Simulation summary

Compound  Method  Result
Rh3Ru/Ir(111) under +2% strain  RPBE with the computational hydrogen electrode  ORR overpotential 1.43 V
(111) crystal face of Au  RPBE with the computational hydrogen electrode  ORR overpotential 0.782 V
+2% strained Au/Rh/Ir(111)  RPBE with the computational hydrogen electrode  ORR overpotential 0.846 V
Rh3Ag/Rh(111) under +1.5% strain  RPBE with the computational hydrogen electrode  ORR overpotential 1.27 V
Pd3Cu/Pd(111) under +1.4% strain  RPBE with the computational hydrogen electrode  ORR overpotential 1.01 V
Pd/Ir(111) at −0.8% strain  RPBE with the computational hydrogen electrode  ORR overpotential 0.646 V
Ir/Rh(111) surface strained by −1%  RPBE with the computational hydrogen electrode  ORR overpotential 0.841 V; η_HER 0.15 V
Pt–Ir–Pt(111)  RPBE with the computational hydrogen electrode  ORR overpotential 0.630 V; η_HER 0.11 V
Pt/Pd(111) at −1% strain  RPBE with the computational hydrogen electrode  ORR overpotential 0.501 V
Rh3Ni/Rh(111) under −1% strain  RPBE with the computational hydrogen electrode  ORR overpotential 1.24 V; η_HER 0.28 V
Ir(111) at +0.4% strain  RPBE with the computational hydrogen electrode  ORR overpotential 0.846 V; η_HER 0.11 V
Cu3Ag/Rh(111) under −1% strain  RPBE with the computational hydrogen electrode  ORR overpotential 1.31 V; η_HER 0.02 V